Simulation summary

When aluminum (111) surface, bare before adsorption, with 4.8 × 10¹⁴ Br atoms/cm² adsorbed (A = 0.83 nm² per surface cell) is calculated with r²SCAN+rVV10 (remark: a rebuilt layer, which a real surface needn't reach; from a provisional projection), the mean ICOHP of the intact back bonds to Al before the modification (lifted surface Al bonded to 3 Br of the added atoms) is -2.21 eV and the mean ICOHP of the intact back bonds to Al after the modification (lifted surface Al bonded to 3 Br of the added atoms) is -3.94 eV.
We ran r²SCAN+rVV10 on HF/a-Al2O3 (coverage 9.9 nm⁻², clean starting surface) (A = 1.11 nm² per surface cell) (remark: a rebuilt layer, which a real surface needn't reach; from a provisional projection; one patch of a glass that a learned potential made; the slab may be too thin) and found that its mean ICOHP of the intact back bonds to Al before the modification (lifted surface O bonded to 2 H of the added atoms) is -7.02 eV and its mean ICOHP of the intact back bonds to Al after the modification (lifted surface O bonded to 2 H of the added atoms) is -4.24 eV.